* OH-terminated α-Al2O3(0001) with a bridging-OH coverage of 15.3 per nm², reaction O-H* + ZrCp(NMe2)3 → O-Zr(C5H5)(NMe2)2* + HNMe2 (first ligand exchange), cell cross-section 1.37 nm² parallel to the surface: HSE06-D3(BJ)//r²SCAN+rVV10 (remark: not checked against measurements; includes a rearrangement after desorption) desorption energy of the gaseous product -0.54 eV